Task: estimate the r2SCAN+rVV10 result for orthorhombic CsMnAmSe3 (#63).
Answer: shortest Mn–Se distance 2.48 angstrom, shortest Am–Se distance 2.93 angstrom and shortest Cs–Se distance 3.61 angstrom

Task: estimate the r²SCAN result for orthorhombic La2Pt8Si (#38).
Answer: shortest Pt–Si distance 2.27 angstrom, NN Pt–Pt separation 2.67 angstrom and shortest La–Pt distance 3.04 angstrom

Task: estimate the r²SCAN result for KLiCdS2 (P3m1).
Answer: shortest Li–S distance 2.48 angstrom, shortest Cd–S distance 2.50 angstrom and shortest K–S distance 3.17 angstrom

Task: estimate the r²SCAN result for Ba2AuZn4Ge3 (P-4m2).
Answer: shortest Zn–Ge distance 2.57 angstrom, shortest Au–Zn distance 2.63 angstrom and shortest Ba–Zn distance 3.45 angstrom

Q: What does r²SCAN give for triclinic Ag5Au4Ga (#2)?
A: The shortest Au–Ga distance is 2.79 angstrom and the NN Ag–Ag separation is 2.84 angstrom.

Q: What does r²SCAN give for orthorhombic ScWMo (#74)?
A: The NN Mo–Mo separation is 2.67 angstrom, the shortest W–Mo distance is 2.69 angstrom and the shortest Sc–W distance is 3.14 angstrom.

Q: What does r²SCAN give for tetragonal FeNiPdPt (#119)?
A: The shortest Fe–Pd distance is 2.64 angstrom, the shortest Fe–Pt distance is 2.64 angstrom and the shortest Ni–Pd distance is 2.64 angstrom.

Task: estimate the r2SCAN+U result for tetragonal Ba2LaTi2O7 (#139).
Answer: shortest Ti–O distance 1.96 angstrom, shortest La–O distance 2.71 angstrom and shortest Ba–O distance 2.75 angstrom

Task: estimate the r2SCAN+rVV10 result for orthorhombic BaSc2Te4 (#62).
Answer: shortest Sc–Te distance 2.89 angstrom and shortest Ba–Te distance 3.48 angstrom

Q: What does r2SCAN+rVV10 give for orthorhombic Sr3PbS4 (#47)?
A: The shortest Sr–S distance is 2.99 angstrom and the shortest Pb–S distance is 3.00 angstrom.

Q: What does r²SCAN give for tetragonal CaMgAu2Zn (#119)?
A: The shortest Au–Zn distance is 2.68 angstrom, the shortest Mg–Au distance is 2.68 angstrom and the shortest Ca–Au distance is 3.21 angstrom.

Q: What does r²SCAN give for monoclinic Ta4BS5 (#12)?
A: The shortest Ta–B distance is 2.15 angstrom and the shortest Ta–S distance is 2.44 angstrom.

Q: What does r2SCAN+rVV10 give for monoclinic C16H13BrN2O3 (#9)?
A: The shortest H–O distance is 0.97 angstrom, the shortest H–N distance is 1.05 angstrom, the shortest C–H distance is 1.08 angstrom, the shortest C–O distance is 1.25 angstrom, the shortest C–N distance is 1.29 angstrom and the NN C–C separation is 1.36 angstrom.

Task: estimate the r²SCAN result for Zr9Nb4O3 (P63/mmc).
Answer: shortest Zr–O distance 2.26 angstrom and NN Nb–Nb separation 2.73 angstrom

Task: estimate the r²SCAN result for cubic Sc2RuAu (#225).
Answer: shortest Sc–Au distance 2.84 angstrom and shortest Sc–Ru distance 2.84 angstrom

Task: estimate the r2SCAN+rVV10 result for triclinic CsPdHCl6 (#2).
Answer: shortest H–Cl distance 1.56 angstrom, shortest Pd–Cl distance 2.33 angstrom and shortest Cs–Cl distance 3.51 angstrom

Task: estimate the r2SCAN+U result for tetragonal BiMnSbO6 (#102).
Answer: shortest Sb–O distance 1.99 angstrom, shortest Mn–O distance 2.05 angstrom and shortest Bi–O distance 2.13 angstrom

Task: estimate the r²SCAN result for rhombohedral Sr2Mg3Ga (#166).
Answer: NN Mg–Mg separation 3.10 angstrom, shortest Mg–Ga distance 3.13 angstrom and shortest Sr–Ga distance 3.63 angstrom

Task: estimate the r²SCAN result for tetragonal Lu2Mo3O12 (#113).
Answer: shortest Mo–O distance 1.75 angstrom and shortest Lu–O distance 2.19 angstrom

Q: What does r²SCAN give for orthorhombic YGaSi (#74)?
A: The shortest Ga–Si distance is 2.34 angstrom and the shortest Y–Si distance is 3.03 angstrom.

Q: What does r²SCAN give for PbCd3(CO3)4 (R32)?
A: The shortest C–O distance is 1.28 angstrom, the shortest Cd–O distance is 2.24 angstrom and the shortest Pb–O distance is 2.55 angstrom.

Task: estimate the r2SCAN+U result for rhombohedral Li2TlCeBr6 (#146).
Answer: shortest Li–Br distance 2.69 angstrom, shortest Ce–Br distance 2.93 angstrom and shortest Tl–Br distance 3.22 angstrom

Q: What does r²SCAN give for rhombohedral LaPd4Zn2Al (#166)?
A: The shortest Pd–Al distance is 2.50 angstrom, the shortest Pd–Zn distance is 2.56 angstrom and the shortest La–Pd distance is 3.10 angstrom.

Task: estimate the r2SCAN+rVV10 result for monoclinic RhAu2Bi8 (#12).
Answer: shortest Rh–Bi distance 2.76 angstrom and shortest Au–Bi distance 2.79 angstrom